Calculated properties

[r²SCAN] Sr₂MnRuO₆ in P4/m, tetragonal: formation energy from the elements = -2.33 eV atom⁻¹